Calculated properties

PET-MAD, harmonic, on a structure that the potential relaxed and DFT didn't predicts that GeSbSe4 (space group Imm2, No. 44) has a lowest optical phonon at Γ (negative if imaginary) by a learned potential of 9 cm⁻¹, a highest phonon at Γ without the LO shift by a learned potential of 307 cm⁻¹, a lowest phonon among the waves that double the cell (negative if imaginary) by a learned potential of -7 cm⁻¹ and a top of the phonon spectrum by a learned potential of 311 cm⁻¹. DFT-r2SCAN predicts that MnFe3PdB4 (space group P42mc) has an energy of formation of -0.3 eV/atom. DFT-r2SCAN gives ZrTi3C2 (space group P-3m1) a density of 4.99 g/cm³, an energy above competing phases of 78 meV/atom, a cohesive energy of 6.50 eV/atom and a states at Fermi level of 0.55 per eV per atom. DFT-r2SCAN gives La2Fe3Sn5 (space group Pmmm, No. 47) a density of 7.28 g/cm³, an energy above competing phases of 52 meV/atom, a cohesive energy of 4.21 eV/atom and a states at Fermi level of 0.42 per eV per atom. DFT-r2SCAN predicts that CoPd7Si4 (space group P-6) has a calculated band gap of 0.0 eV. DFT-PBEsol gives VRuAs (space group Pnma, No. 62) a shear modulus of 84 GPa and a Young's modulus of 221 GPa. DFT-r2SCAN predicts that TaFeSi (space group Ama2, No. 40) has a volume of 13 Å³/atom. r²SCAN+U predicts that Mg14Cd4Ni3O21 (space group C2/m, No. 12) has a volume of 10 Å³/atom.